r²SCAN predicts that CdAu<sub>5</sub>Si [Cm] has a density of 14.80 g/cm³, an energy relative to competing phases of 71 meV atom⁻¹, an E<sub>coh</sub> per atom of 3.29 eV/atom and a DOS at E<sub>F</sub> of 0.23 per eV per atom.